[DFT-r2SCAN] trigonal Au₃Rb₉O₂ (P3̄m1): mean Bader basin volume (Rb) = 32.9 Å³, mean Bader basin volume (Au) = 60.4 Å³, mean Bader basin volume (O) = 19.7 Å³
[r2SCAN+rVV10] monoclinic Sn₂NaSbBr₈ (P2/m): mean Bader basin volume (Na) = 9.7 Å³, mean Bader basin volume (Sn) = 23.5 Å³, mean Bader basin volume (Sb) = 20.6 Å³, mean Bader basin volume (Br) = 39.5 Å³
[DFT-r2SCAN] orthorhombic AuNaGe (Imm2): mean Bader basin volume (Na) = 8.9 Å³, mean Bader basin volume (Au) = 29.2 Å³, mean Bader basin volume (Ge) = 22.3 Å³
[r2SCAN+rVV10] tetragonal Sn₅AsSe₄ (I4/m): mean Bader basin volume (Sn) = 23.1 Å³, mean Bader basin volume (As) = 27.5 Å³, mean Bader basin volume (Se) = 29.2 Å³
[DFT-r2SCAN] La4NiPd (P4/mcc): mean Bader basin volume (La) = 29.3 Å³, mean Bader basin volume (Ni) = 23.8 Å³, mean Bader basin volume (Pd) = 28.1 Å³
[r2SCAN+U] orthorhombic AmNpO₃ (Pnma): mean Bader basin volume (Np) = 16.7 Å³, mean Bader basin volume (Am) = 20.3 Å³, mean Bader basin volume (O) = 13.8 Å³
[r2SCAN+rVV10] tetragonal BiPd₃Sr₂Sb₄ (P4̄m2): mean Bader basin volume (Sr) = 20.3 Å³, mean Bader basin volume (Pd) = 23.5 Å³, mean Bader basin volume (Bi) = 28.0 Å³, mean Bader basin volume (Sb) = 29.2 Å³
[DFT-r2SCAN] orthorhombic Al₅MgY₆ (Cmmm): mean Bader basin volume (Y) = 18.3 Å³, mean Bader basin volume (Mg) = 12.2 Å³, mean Bader basin volume (Al) = 32.9 Å³
[DFT-r2SCAN] triclinic Li₂Pb₉P₁₂O₄₀ (P1̄): mean Bader basin volume (Li) = 3.2 Å³, mean Bader basin volume (Pb) = 21.6 Å³, mean Bader basin volume (P) = 2.9 Å³, mean Bader basin volume (O) = 15.6 Å³
[DFT-r2SCAN] monoclinic PdNi₃Y₄ (Pm): mean Bader basin volume (Y) = 16.8 Å³, mean Bader basin volume (Ni) = 23.5 Å³, mean Bader basin volume (Pd) = 27.5 Å³
[DFT-r2SCAN] rhombohedral Fe₁₇Dy₂C₃ (R3̄m): mean Bader basin volume (Dy) = 15.2 Å³, mean Bader basin volume (Fe) = 12.5 Å³, mean Bader basin volume (C) = 10.5 Å³
[DFT-r2SCAN] SrLa(BO3)2 (C2/c): mean Bader basin volume (Sr) = 17.4 Å³, mean Bader basin volume (La) = 18.4 Å³, mean Bader basin volume (B) = 1.6 Å³, mean Bader basin volume (O) = 16.5 Å³
[r2SCAN+rVV10] monoclinic CeCa₂LiTe₄ (P2/m): mean Bader basin volume (Li) = 4.6 Å³, mean Bader basin volume (Ca) = 14.7 Å³, mean Bader basin volume (Ce) = 22.4 Å³, mean Bader basin volume (Te) = 49.1 Å³
[DFT-r2SCAN] orthorhombic Zn₆CuRh (Pmm2): mean Bader basin volume (Rh) = 17.5 Å³, mean Bader basin volume (Cu) = 13.4 Å³, mean Bader basin volume (Zn) = 12.6 Å³
[DFT-r2SCAN] tetragonal SnZn₂IrBa (P4/mmm): mean Bader basin volume (Ba) = 28.6 Å³, mean Bader basin volume (Ir) = 25.7 Å³, mean Bader basin volume (Zn) = 20.2 Å³, mean Bader basin volume (Sn) = 28.8 Å³
[DFT-r2SCAN] Pt6Si5 (P21/m): mean Bader basin volume (Pt) = 19.9 Å³, mean Bader basin volume (Si) = 9.8 Å³